Formula & Symmetry & Case & expt. & Theory & Remark & Result \\
\hline
Fe₃Pt₂ & I4/mmm, No. 139 & keeping the Fe₃Co₂ lattice & - & WC & - & density of states within about 0.2 eV of the Fermi level 1.034 states/eV per atom; spin polarisation near the Fermi level 2.76 %; largest spin moment on one atom 2.124 μB \\
TiMoPbC & P63mc & - & - & HISS & - & density of states within about 0.2 eV of the Fermi level 0.239 states/eV per atom \\
Ba₅BiAsO₂ & Cm, No. 8 & - & - & HSE & - & volume 33.1 Å³/atom \\
CoAlGe & I4̄m2, No. 119 & - & - & r²SCAN & - & calculated band gap 0.00 eV \\
C6H4FNO2 & P-1 & at 1.5 GPa & - & DFT-LDA & - & hole mass (harmonic mean over directions) 2.611 m_e \\
2H-WTe2 & P63/mmc & at 2 GPa & WTe2 (1T', 6-layer polytype): band gap 0.06 eV (quantum spin Hall monolayer on bilayer graphene/6H-SiC, ARPES) & DFT-LDA & - & calculated band gap 0.62 eV \\
Cs₃MoO₃H₃ & R3, No. 146 & uniaxially strained by +2% along [11̄00] & - & HSE & doubtful: the cell's symmetry or starting geometry may have kept it from a lower structure & lattice constant c 16.22 Å; shortest distance from Cs to its first shell of neighbours 2.899 Å; longest distance from Cs to its first shell of neighbours 3.357 Å; mean transverse strain -0.634 % \\
LiVSe₂ & R3m, No. 160 & under biaxial strain of +1.5% in the (0001) plane, other dimensions fixed & - & r²SCAN & - & calculated band gap 0.34 eV \\
Hg2Ga2S3Te & Pm & - & - & GGA-PBEsol & - & density of states within about 0.2 eV of the Fermi level 0.129 states/eV per atom \\
BaLaAgS₃ & Cmcm, No. 63 & - & - & r²SCAN & - & hole mass (harmonic mean over directions) 0.669 m_e \\
SrMg₂InGe & I4mm, No. 107 & - & - & HSE & - & density of states within about 0.2 eV of the Fermi level 0.208 states/eV per atom \\
LuZrFeGe2 & C2/m & - & - & HSE & - & volume 17.5 Å³/atom \\